Computed values

| Formula | System | Method | Remark | Result |
|---|---|---|---|---|
| Pm-3m ZrIr3(100) on Pnma SrSnO3(010) | - | r²SCAN+rVV10 | - | d$_{min}$ (film–substrate) 2.08 Å; interface dipole 0.56 eV |
| S in place of Ge or Si at the interface of NiSi0.5Ge0.5(10-1) on Si0.5Ge0.5(111) | 1.88×10¹⁴ per cm² | r²SCAN | another sort of site lies lower; an idealized interface; this method failed its lab check | dopant energy at the interface relative to that in bulk Si$_{0.5}$Ge$_{0.5}$ -2.93 eV; dopant energy at the interface relative to that in bulk NiSi$_{0.5}$Ge$_{0.5}$ -1.77 eV; energy of partitioning from Si$_{0.5}$Ge$_{0.5}$ into NiSi$_{0.5}$Ge$_{0.5}$ -1.16 eV; change in electron barrier height upon doping -0.11 eV |